Simulation summary

crystal; system; method; result
gaseous SiH(OH)2⁻; singlet, anion of: hydridodihydroxosilicon; ωB97X-D3(BJ); "Si(center)–H(ligand) distance 1.559 Å; center-to-ligand d_min(Si–O) 1.743 Å; center-to-ligand d_max(Si–O) 1.757 Å; H-Si-O bond angle (min.) 93 degrees; maximum H-Si-O angle 98 degrees; θ_O-Si-O 101 degrees"
gaseous SiH(OEt); name: ethoxohydridosilicon; ωB97X-D3(BJ); "Si(center)–H(ligand) distance 1.545 Å; Si–O distance 1.639 Å; H–Si–O angle 97 degrees"
gaseous SiH3(OSiH3); -; PBE0-D3(BJ); "Si-H bond distance, center to ligand 1.485 Å; Si-O bond distance, center to ligand 1.635 Å; intrinsic atomic orbital partial charge on the central silicon 0.92 e; Bader partial charge on the Si centre 2.88 e"
an intermediate of the gas-phase oxidative addition Co(CO)3 + SiH2Cl2 → CoH(SiHCl2)(CO)3; doublet, with both the old and the new bonds, off the path; ωB97X-D3(BJ); "Si-H bond length (bond that breaks during the reaction) 1.66 Å; Si–H Mayer BO (bond cleaved in the reaction) 0.50; Co–Si distance (bond formed in the reaction) 2.32 Å; MBO(Co–Si) for the bond formed during the reaction 0.65; Co–H distance (bond formed in the reaction) 1.57 Å; MBO(Co–H) for the bond formed during the reaction 0.45"
intermediate complex in the gas-phase oxidative addition reaction of RhCl(PF₃) with SiH₄ yielding RhH(SiH₃)Cl(PF₃); 2S + 1 = 3, old and new bonds coexisting; ωB97X-D3(BJ); "Si-H bond length (bond that breaks during the reaction) 1.56 Å; Si–H Mayer BO (bond cleaved in the reaction) 0.72; Rh–Si distance (bond formed in the reaction) 2.38 Å; MBO(Rh–Si) for the bond formed during the reaction 0.58; Rh–H distance (bond formed in the reaction) 1.90 Å; MBO(Rh–H) for the bond formed during the reaction 0.27"
gaseous SiH(OSiH3); name: hydrido(siloxo)silicon; ωB97X-D3(BJ); "Si(center)–H(ligand) distance 1.542 Å; Si(center)–O(ligand) distance 1.646 Å; H-Si-O angle (at the central atom) 98 degrees"
the transition state in the aqueous oxidation of the Si-H bond of Si(BH3⁻)(SiH3)(OH)-H (a cluster model of silicon with boron) by H2O2; "3 further explicit waters, etchant at 1 mol/L, one-step oxidation; at this point: Si-O forms, H-O forms, Si-H breaks, O-O breaks and 4 H transfers"; B3LYP-D4/C-PCM; "length of the Si–H bond to the leaving group 1.606 Å; magnitude of the imaginary wavenumber 846 1/cm; Si···O distance for the bond being formed 2.956 Å; entering group–reaction centre–leaving group angle 15 degrees"
transition structure for gas-phase silyl-group transfer between GeH₄ and Si₂H₆ to form GeH₃SiH₃ and SiH₄; singlet PES; ωB97X-D3(BJ); "incipient Si–H bond distance 1.62 Å; Mayer bond order of the forming Si-H bond 0.48"
the intermediate in the aqueous oxidation of the Si-H bond of SiH(SiH3)2-H (a cluster model of silicon) by ClO⁻; "3 further explicit waters, etchant at 1 mol/L, multistep oxidation; at this point: adduct"; B3LYP-D4/C-PCM; "length of the Si–H bond to the leaving group 1.556 Å; length of the new Si-O bond 2.052 Å; angle subtended at the central atom by the added group and the leaving group 175 degrees"
homogeneous gas reaction SiH₃N(CH₃)₂ + SiCl₂ → CH₃N(CH₃)SiH₂SiHCl₂ (bond insertion); -; ωB97X-D3(BJ); "d(Si-H) for the reacting bond of reactant 1 1.49 Å; Mayer bond order (MBO) of the reactive Si–H bond in the first reactant 0.95; Hirshfeld charge of Si in the first reactant 0.34 e"
second transition state in the aqueous oxidation of the Si-H bond of Si(SiH3)(CH3)(OH)-H (a cluster model of silicon with carbon) by peracetic acid; "3 further explicit waters, etchant at 1 mol/L, multistep oxidation; at this point: H-O forms, Si-H breaks and O-O breaks"; B3LYP-D4/C-PCM; "length of the Si–H bond to the leaving group 1.566 Å; magnitude of the imaginary wavenumber 511 1/cm"
third transition state in the aqueous cleavage of the Si-H bond of Si(GeH3)(OH)2-H (a cluster model of SiGe) by F⁻; "3 further explicit waters, etchant at 1 mol/L, associative path; at this point: H transfer"; B3LYP-D4/C-PCM; "length of the Si–H bond to the leaving group 4.209 Å; magnitude of the imaginary wavenumber 251 1/cm"
gaseous SiH4; -; PBE0-D3(BJ); Si-H bond length 1.48 Å
second transition state in the aqueous oxidation of the Si-H bond of Si(OSiH3)3-H (a cluster model of silicon's native oxide) by H2O2 with HCl; "3 further explicit waters, etchant at 1 mol/L, its parts already together, multistep oxidation; at this point: H-O forms, Si-H breaks and O-O breaks"; B3LYP-D4/C-PCM; "length of the Si–H bond to the leaving group 1.553 Å; magnitude of the imaginary wavenumber 475 1/cm"
second transition state in the aqueous cleavage of the Si-H bond of Si(SiH3)F2-H (a cluster model of silicon) by F⁻; "3 further explicit waters, etchant at 1 mol/L, associative path; at this point: Si-H breaks and 3 H transfers"; B3LYP-D4/C-PCM; "length of the Si–H bond to the leaving group 1.637 Å; magnitude of the imaginary wavenumber 371 1/cm"
second transition state in the aqueous cleavage of the Si-H bond of Si(OSiH3)3-H (a cluster model of silicon's native oxide) by HF with HCl; "3 further explicit waters, etchant at 1 mol/L, its parts already together, associative path; at this point: Si-H breaks and H transfer"; B3LYP-D4/C-PCM; "length of the Si–H bond to the leaving group 1.528 Å; magnitude of the imaginary wavenumber 323 1/cm"